Simulation summary

calcite-type AlBO3 (R-3c) by the Bethe-Salpeter equation (on r²SCAN's bands) -> binding energy of the lowest singlet exciton by the Bethe-Salpeter equation 1.374 eV, height of the first bright exciton above the lowest singlet 674 meV, separation of the lowest singlet from the first that isn't dark 656 meV, total oscillator strength of the first bright exciton 2.45 per nm³, best-polarised oscillator strength of the first bright exciton 3.7 per nm³, height of the lowest singlet exciton above the lowest triplet 250.6 meV